formula	symmetry	system	functional	result	measured
NbSeO5	P1	Ta substituting for Nb (6-fold site), 1 in 4	OFR2	computed largest gap near E_F 2.897 eV; computed gap between the highest occupied and lowest unoccupied levels 2.897 eV	-
Fe11Si5	Pm-3m	Mo_Fe (next to 3 Fe and 5 Si), sublattice concentration 1/22	HSE06	largest local magnetic moment (spin contribution) 3.126 μ_B	-
RuRhCoNi2	Cm	-	PET-OMat-S (machine-learned potential)	polycrystalline shear wave velocity 3.145 km s⁻¹; Debye temperature from elastic constants 454.7 K	-
Ru2Co3Ni	P3m1	-	r²SCAN	DOS near E_F (about ±0.2 eV) 0.819 states/eV per atom; spin polarization near E_F -25.12 %; largest local magnetic moment (spin contribution) 1.914 μ_B	-
Ni	Fm-3m	(110) surface, 3.7 Å film	r²SCAN	workfunction 4.30 eV	work function = 5.04 eV (fcc, single crystal, (110) face, photoemission)
DyRh2Si2	I4/mmm	Zr_Dy, sublattice concentration 1/5	GGA-PBEsol	lattice constant a 3.995 Å; c-axis length 9.889 Å; doped-site bond distance d_avg, averaged over the 16 nearest neighbours 3.110 Å; volumetric strain based on volume per atom -1.429 %	-
InSbO3	R-3	sheet, 3 layers	rev-vdW-DF2	energy of cleavage 0.21 J/m^2	-
In4N2AsSb	Pmm2	-	HSE06	DOS near E_F (about ±0.4 eV) 0.141 states/eV per atom	-
MnFe2PtNi4	Amm2	-	MACE-MPA-0 (machine-learned potential)	B_0 179 GPa	-
Ca4GeTe4Se	I4	-	r²SCAN	mean atomic volume 30.9 Å3/atom	-
CsK3Ac4Cl16	R-3m	-	GGA-PBEsol	m_e* 0.98 m_0	-
rock-salt SrO	Fm-3m	As substituting for O, 1 in 16	DSH	computed largest gap near E_F 3.366 eV; computed gap between the highest occupied and lowest unoccupied levels 0.000 eV; largest local magnetic moment (spin contribution) 0.403 μ_B	undoped SrO (Fm-3m): band gap = 5.8 eV